First-principles data

crystal	case	theory	remark	⁶⁷Zn C_Q [MHz]
amorphous oxide with a metal composition of In:Ga:Zn = 1:3:6	Zn atom (bonded to 4 O at 1.98 to 2.01 Å), quenched, defect-free, sample ID 6	r2SCAN with semicore states	such values missed their lab check; a learned potential made the glass	35.6
amorphous In-Zn oxide (In:Zn = 1:3)	Zn atom (bonded to 4 O; 2.84 Å from the defect) at an O vacancy with one H 2.5 Å away (charge -1; as H on metal; the missing O was bonded to 1 In and 3 Zn; the metals nearest to the vacant site are Zn at 1.5 Å, Zn at 1.7 Å, In at 2.1 Å, Zn at 2.1 Å and Zn at 3.1 Å)	HSE06 on r2SCAN geometries	such values missed their lab check; a learned potential made the glass; it may ionize in a larger cell; metals trap two of the electrons, and in HSE06 such forms are almost never as stable as charge +1; the sign means little, as η is near 1	18.5